First-principles data

| Compound | Space group | Functional | Remark | Highest optical phonon frequency at Γ [1/cm] |
|---|---|---|---|---|
| intermetallic Ni₄InGaSn₂ | Pmmm, orthorhombic | PET-OMat-S (machine-learned potential) | without LO-TO splitting | 210 |